With PBE, we obtain for the (110) surface of Mo [Im-3m] (8.9 Å film) a mean distance to the closest neighbouring atom of 2.664 Å, a film thickness measured between the outermost atomic centers of 6.540 Å and a minimum atomic pair distance r$_{min}$ of 2.664 Å. With PBE, we obtain for a (110)-oriented surface of tiemannite (mercury selenide) (t$_{film}$ = 6.7 Å) a mean distance to the closest neighbouring atom of 2.657 Å, a film thickness measured between the outermost atomic centers of 4.754 Å and a minimum atomic pair distance r$_{min}$ of 2.638 Å. Calculations on an isolated sheet of orthorhombic tin selenide [Pnma, orthorhombic] (1 monolayer) with rev-vdW-DF2 yield a mean distance to the closest neighbouring atom of 2.722 Å, a vertical height h between the lowest and highest atoms of 2.803 Å, an a-axis lattice constant of 4.272 Å and a b lattice parameter of 4.341 Å. Calculations on a (110)-oriented surface of TiTaRu$_2$ intermetallic [P4/mmm, tetragonal] (t$_{film}$ = 8.7 Å) with PBEsol yield a mean distance to the closest neighbouring atom of 2.607 Å, a film thickness measured between the outermost atomic centers of 6.703 Å and a minimum atomic pair distance r$_{min}$ of 2.534 Å. Calculations on the (110) surface of TiSnSe4 [Imma] (5.2 Å film) with PBEsol yield a mean distance to the closest neighbouring atom of 2.483 Å, a film thickness measured between the outermost atomic centers of 3.575 Å and a minimum atomic pair distance r$_{min}$ of 2.388 Å. Calculations on the (100) surface of CoNiAl2 [P21] (13.7 Å film) with PBEsol yield a mean distance to the closest neighbouring atom of 2.373 Å, a film thickness measured between the outermost atomic centers of 12.15 Å and a minimum atomic pair distance r$_{min}$ of 2.323 Å. With PBEsol, we obtain for a (100)-oriented surface of LaTiSi$_2$ (lanthanum titanium silicide) [Pmn2$_1$, orthorhombic] (t$_{film}$ = 3.7 Å) a mean distance to the closest neighbouring atom of 2.549 Å, a film thickness measured between the outermost atomic centers of 2.413 Å and a minimum atomic pair distance r$_{min}$ of 2.370 Å. Calculations on a (101)-oriented surface of FeMn intermetallic [P4/mmm, tetragonal] (t$_{film}$ = 15.8 Å) with PBEsol (remark: doubtful) yield a mean distance to the closest neighbouring atom of 2.349 Å, a film thickness measured between the outermost atomic centers of 13.80 Å and a minimum atomic pair distance r$_{min}$ of 2.314 Å. Calculations on an isolated sheet of Cu$_2$Bi$_2$Al$_2$S$_3$Cl$_8$ [P6$_3$/m, hexagonal] (1 monolayer) with PBE+D3(BJ) yield a mean distance to the closest neighbouring atom of 2.234 Å, a vertical height h between the lowest and highest atoms of 12.39 Å and an a-axis lattice constant of 6.516 Å. Calculations on a (100)-oriented surface of tetragonal strontium titanate [I4/mcm, tetragonal] (t$_{film}$ = 11.0 Å) with PBEsol yield a mean distance to the closest neighbouring atom of 1.991 Å, a film thickness measured between the outermost atomic centers of 10.29 Å and a minimum atomic pair distance r$_{min}$ of 1.760 Å. Calculations on the (001) surface of LiNiO2 [I41/amd] (4.2 Å film) with PBE yield a mean distance to the closest neighbouring atom of 1.953 Å, a film thickness measured between the outermost atomic centers of 2.582 Å and a minimum atomic pair distance r$_{min}$ of 1.896 Å. Calculations on a (100)-oriented surface of In$_2$Al$_3$P$_5$ (indium aluminum phosphide) [Imm2, orthorhombic] (t$_{film}$ = 8.0 Å) with PBEsol yield a mean distance to the closest neighbouring atom of 2.379 Å, a film thickness measured between the outermost atomic centers of 6.612 Å and a minimum atomic pair distance r$_{min}$ of 2.324 Å. With PBE, we obtain for the (010) surface of brookite TiO2 [Pbca] (13.9 Å film) a mean distance to the closest neighbouring atom of 1.878 Å, a film thickness measured between the outermost atomic centers of 13.50 Å and a minimum atomic pair distance r$_{min}$ of 1.792 Å. Calculations on a (100)-oriented surface of Al$_2$PAs [P$\bar{4}$m2, tetragonal] (t$_{film}$ = 17.9 Å) with PBE yield a mean distance to the closest neighbouring atom of 2.410 Å, a film thickness measured between the outermost atomic centers of 16.50 Å and a minimum atomic pair distance r$_{min}$ of 2.345 Å. With PBE, we obtain for the (11-20) surface of HgSbTe2 [P-6m2] (5.2 Å film) a mean distance to the closest neighbouring atom of 2.787 Å, a film thickness measured between the outermost atomic centers of 3.174 Å and a minimum atomic pair distance r$_{min}$ of 2.754 Å. Calculations on a (001)-oriented surface of NaSb (sodium antimonide) [P2$_1$/c, monoclinic] (t$_{film}$ = 11.2 Å) with PBE yield a mean distance to the closest neighbouring atom of 3.057 Å, a film thickness measured between the outermost atomic centers of 9.640 Å and a minimum atomic pair distance r$_{min}$ of 2.894 Å.